{"formula": "OH on the (111) surface of rhodium precovered with 11.9 fluorine atoms per nm²", "case": "surface cell area 1.01 nm²", "xc": "RPBE//rev-vdW-DF2", "remark": "the same calculation in rev-vdW-DF2 missed its lab check on clean surfaces", "formation energy (against H2O(g) and H2(g)) [eV]": 0.92, "change in adsorption energy from the clean surface (positive if weaker) [eV]": 0.39}
{"formula": "CC(O)CO adsorbed on Ir(100)", "xc": "rev-vdW-DF2", "remark": "this method missed its lab check", "formation energy (against CH4(g), H2O(g) and H2(g)) [eV]": 4.44}